Q: What does the study of a defect (r2SCAN, against HSE06's band edges, with one trapped carrier's self-interaction removed) give for a Zn_i center in La3Al5O12 garnet?
A: The defect's formation energy in mid-gap, under the growth that favours it is 1.74 eV and the interstitial's formation energy in mid-gap, from its element is 1.74 eV.

Task: estimate the HSE06 result for Sc3IrO6 (R-3).
Answer: calculated band gap 3.9 eV

Q: What does r²SCAN give for the (100) surface of Pd5SnSi (P4/mmm)?
A: The surface energy is 1.6 J/m².

Task: estimate the r2SCAN+rVV10 result for monoclinic Ga2Se3.
Answer: calculated least direct gap 1.58 eV
Measurements on Ga2Se3 (Cc) find a band gap of 1.98 eV (β, 300 K, electrical).

Task: estimate the r2SCAN+rVV10 result for Li3BiTe3 (R-3).
Answer: formation energy -0.8 eV per atom

Q: What does r²SCAN give for the (10-12) face of ZrFe3Ge2 (P63/mmc)?
A: The surface energy is 2.0 J/m².

Q: What does r²SCAN give for ScHf3C3N (I4mm)?
A: The magnetic moment is 0.0 μB per atom.

Task: estimate the BEEF-vdW, on RPBE's structures result for the (023) face of HfTa2N4 (Cmcm).
Answer: adsorption energy of H by BEEF-vdW -0.99 eV